Calculated properties

(Li, P)-codoped w-AlN with Li on 4.17% and P on 4.17% of cation sites, fully relaxed, single Al44Li2P2N48 SQS by r²SCAN+rVV10 -> effective coordination number of Al 3.9, mean interatomic distance from Al to its bonded neighbors 1.883 angstrom, effective coordination number of Li 3.9, mean interatomic distance from Li to its bonded neighbors 2.022 angstrom, effective coordination number of P 4.0, mean interatomic distance from P to its bonded neighbors 1.685 angstrom
Ca/Si co-substituted AlN in the layered hexagonal phase, kept flat, with cation-site fractions of 8.33% and 8.33%, respectively, on a wurtzite-phase (0001) template at +3% epitaxial strain, single quasirandom Al40Ca4Si4N48 supercell by r²SCAN+rVV10 -> effective coordination number of Al 4.0, mean interatomic distance from Al to its bonded neighbors 1.895 angstrom, effective coordination number of Ca 4.7, mean interatomic distance from Ca to its bonded neighbors 2.164 angstrom, effective coordination number of Si 4.3, mean interatomic distance from Si to its bonded neighbors 1.824 angstrom
rock salt Al0.67Sc0.33N with O on 6.25% of the anion sites and compensating vacancies on 2.08% of the cation sites, stress-free, one quasi-random Al31Sc16N45O3 cell by r²SCAN+rVV10 -> effective coordination number of Al 5.8, mean interatomic distance from Al to its bonded neighbors 2.058 angstrom, effective coordination number of Sc 5.9, mean interatomic distance from Sc to its bonded neighbors 2.159 angstrom, effective coordination number of N 5.7, mean interatomic distance from N to its bonded neighbors 2.089 angstrom
(Ti, C)-codoped rock-salt Al0.67Sc0.33N with 4.17% of the cations replaced by Ti and 4.17% of the anions by C, fully relaxed, single Al30Sc16Ti2C2N46 SQS by r²SCAN+rVV10 -> effective coordination number of Al 5.8, mean interatomic distance from Al to its bonded neighbors 2.075 angstrom, effective coordination number of Sc 5.9, mean interatomic distance from Sc to its bonded neighbors 2.167 angstrom, effective coordination number of Ti 5.5, mean interatomic distance from Ti to its bonded neighbors 2.076 angstrom
P21/c-phase HfO2 with 6.25% of cation sites Al, 3.12% of cation sites Ti and 1.56% of O sites vacant to compensate charge, fully relaxed, single Hf29Al2TiO63 SQS by r²SCAN+rVV10 -> effective coordination number of Al 5.2, mean interatomic distance from Al to its bonded neighbors 1.923 angstrom, effective coordination number of Hf 6.5, mean interatomic distance from Hf to its bonded neighbors 2.116 angstrom, effective coordination number of Ti 5.1, mean interatomic distance from Ti to its bonded neighbors 1.962 angstrom
(Zn, Hf)-codoped w-AlN with Zn on 12.5% and Hf on 12.5% of cation sites, fully relaxed, single Al36Zn6Hf6N48 SQS by r²SCAN+rVV10 -> effective coordination number of Al 3.9, mean interatomic distance from Al to its bonded neighbors 1.896 angstrom, effective coordination number of Hf 4.0, mean interatomic distance from Hf to its bonded neighbors 2.041 angstrom, effective coordination number of Zn 3.9, mean interatomic distance from Zn to its bonded neighbors 2.031 angstrom
(Li, V)-codoped w-AlN with Li on 16.7% and V on 16.7% of cation sites, fully relaxed, single Al32Li8V8N48 SQS by r²SCAN+rVV10 -> effective coordination number of Al 3.9, mean interatomic distance from Al to its bonded neighbors 1.883 angstrom, effective coordination number of Li 3.6, mean interatomic distance from Li to its bonded neighbors 2.021 angstrom, effective coordination number of V 3.7, mean interatomic distance from V to its bonded neighbors 1.819 angstrom
aluminum- and fluorine-doped TiO2 anatase (1 Al in place of titanium and 1 F in place of oxygen in 16 formula units), most stable configuration found, stress-free, Pm symmetry by r²SCAN+rVV10 (remark: not checked against measurements) -> effective coordination number of Al 6, Δr_max(Al) from the ideal site 0.03 angstrom, Δr_max(O) from the ideal site 0.10 angstrom, Δr_max(F) from the ideal site 0.15 angstrom
(Be, Sn)-codoped w-AlN with Be on 25% and Sn on 25% of cation sites, fully relaxed, single Al24Be12Sn12N48 SQS by r²SCAN+rVV10 -> effective coordination number of Al 4.0, mean interatomic distance from Al to its bonded neighbors 1.893 angstrom, effective coordination number of Be 3.7, mean interatomic distance from Be to its bonded neighbors 1.799 angstrom, effective coordination number of Sn 4.0, mean interatomic distance from Sn to its bonded neighbors 2.048 angstrom
wurtzite Al0.67Sc0.33N with Be on 6.25% of the cation sites and compensating vacancies on 2.08% of the N sites, stress-free, one quasi-random Al29Sc16Be3N47 cell by r²SCAN+rVV10 -> effective coordination number of Al 3.9, mean interatomic distance from Al to its bonded neighbors 1.901 angstrom, effective coordination number of Sc 3.9, mean interatomic distance from Sc to its bonded neighbors 2.073 angstrom, effective coordination number of Be 3.0, mean interatomic distance from Be to its bonded neighbors 1.728 angstrom
calcium-substituted zincblende Al0.67Sc0.33N with a cation-site dopant fraction of 12.5% balanced by vacancies at 4.17% of the nitrogen positions, fully relaxed, single Al26Sc16Ca6N46 SQS by r²SCAN+rVV10 -> effective coordination number of Al 3.8, mean interatomic distance from Al to its bonded neighbors 1.897 angstrom, effective coordination number of Sc 3.9, mean interatomic distance from Sc to its bonded neighbors 2.086 angstrom, effective coordination number of Ca 3.5, mean interatomic distance from Ca to its bonded neighbors 2.297 angstrom
non-polar orthorhombic (Pbcn) HfO2 with Al on 12.5% of the cation sites and compensating vacancies on 3.12% of the O sites, with the dopants filling adjacent cation planes in turn, normal to the polar phase's c axis, supercell of Hf28Al4O62, σ_ij = 0 for all components by r²SCAN+rVV10 -> effective coordination number of Al 4.8, mean interatomic distance from Al to its bonded neighbors 1.860 angstrom, effective coordination number of Hf 5.7, mean interatomic distance from Hf to its bonded neighbors 2.076 angstrom, effective coordination number of O 2.8, mean interatomic distance from O to its bonded neighbors 2.042 angstrom